Compound	Symmetry	Method	Energy relative to the Pmm2 order [meV/atom]
monoclinic Cu4In3Bi	Cm	PET-MAD-S 1.6 (machine-learned potential)	-0.520
orthorhombic ordered In0.25Al0.75As	Fmm2	DFT-r2SCAN	-4.095